Calculated properties

With PBEsol on HSE06 geometries, we obtain for a carbon-site vacancy complexed with a carbon-site vacancy in 3C-SiC (3C polytype, charge +1, spin 1/2, about Cs symmetry, nucleus: Si with 4 C at 1.88 to 1.92 Å, 3.1 Å from the atom with the most spin, mean of 2 alike) (remark: the isotropic part lacks core polarization) an isotropic ²⁹Si hyperfine coupling a of -6.66 MHz and an axial ²⁹Si hyperfine coupling b (A∥ = a + 2b) of -0.57 MHz.
Calculations on substitutional aluminum complexed with interstitial oxygen in diamond cubic Si (charge 0, spin 1/2, about Cs symmetry, nucleus: Si with 4 Si at 2.31 to 2.36 Å, 2.31 Å from the atom with the most spin) with DD-PBE0 on HSE06 geometries (remark: this charge is never the stable one; probably depends on the cell's size; sensitive to the k-mesh; rough, as it's sensitive to the k-mesh; the isotropic part lacks core polarization) yield an isotropic ²⁹Si hyperfine coupling a of -2.40 MHz and an axial ²⁹Si hyperfine coupling b (A∥ = a + 2b) of -4.11 MHz.
With r2SCAN on HSE06 geometries, we obtain for a magnesium atom occupying a silicon lattice site complexed with interstitial hydrogen in β-Si3N4 [P6_3/m] (charge 0, spin 1/2, about Cs symmetry, nucleus: Si with 4 N at 1.71 to 1.73 Å, 1.73 Å from the atom with the most spin) (remark: the isotropic part lacks core polarization) an isotropic ²⁹Si hyperfine coupling a of 25.1 MHz and an axial ²⁹Si hyperfine coupling b (A∥ = a + 2b) of 0.39 MHz.
Calculations on a chromium atom occupying a silicon lattice site in low quartz (SiO2) (charge -2, spin 2, about C2 symmetry, nucleus: Si with 4 O at 1.56 to 1.65 Å, 3.11 Å from the atom with the most spin, mean of 2 alike) with DFT-HSE06 (remark: the isotropic part lacks core polarization) yield an isotropic ²⁹Si hyperfine coupling a of -0.51 MHz and an axial ²⁹Si hyperfine coupling b (A∥ = a + 2b) of -0.54 MHz.
With DD-PBE0 on HSE06 geometries, we obtain for C on Si's site next to a vacancy of Si in zinc-blende SiGe [F-43m] (an ordered alloy, charge +1, spin 1/2, about Cs symmetry, nucleus: Si with 4 Ge at 2.40 to 2.41 Å, 6.12 Å from the atom with the most spin, mean of 2 alike) (remark: sensitive to the k-mesh; the isotropic part lacks core polarization) an isotropic ²⁹Si hyperfine coupling a of -8.07 MHz and an axial ²⁹Si hyperfine coupling b (A∥ = a + 2b) of -1.58 MHz.
Calculations on an iron atom occupying a silicon lattice site in sinoite (Si2N2O) (charge -2, spin 2, about C1 symmetry, nucleus: Si with 1 O at 1.65 Å and 3 N at 1.65 to 1.75 Å, 3.06 Å from the atom with the most spin) with DFT-HSE06 (remark: the isotropic part lacks core polarization) yield an isotropic ²⁹Si hyperfine coupling a of -2.22 MHz and an axial ²⁹Si hyperfine coupling b (A∥ = a + 2b) of -0.54 MHz.